Formula, Symmetry, Theory, Result
Sc2BAlN4, R3m, PET-MAD-S 1.6 (machine-learned potential), atomic volume 9.1 Å³/atom
zincblende magnesium selenide, F-43m, PBEsol on HSE06 bands+SOC, spherically averaged electron mobility μn (300 K) 300.6 cm²/(V s); directionally averaged hole mobility at 300 K 14.61 cm²/(V s)